Calculated properties

Crystal & Symmetry & System & Functional & Result \\
\hline
solid solution of 25 mol% CuBr in CuI, S-doped at a level of 10^15.1 cm⁻³, after growth at 200 °C with anion share 0.68 & - & - & VASP (PBEsol with hybrid band edges) & log10 of the free hole concentration p in cm⁻³ 18.17; acceptor binding energy 0.396 eV; log₁₀ of the charge carried by compensating defects in e per cm³ 17.1; log₁₀ of the solute saturation concentration in cm⁻³ 17.11; dopant supersaturation -0.115 eV \\
I$_6$Mg$_2$Pb & P-3m1 & (0001) surface & r²SCAN+rVV10 & specific surface energy 0.10 J m-2 \\
CoGaLa$_2$O$_6$ & R-3 & - & r²SCAN+U & magnetic moment 0.00 μ_B/atom \\
hafnium tin carbide MAX phase & - & - & r²SCAN & enthalpy of formation -0.84 eV per atom \\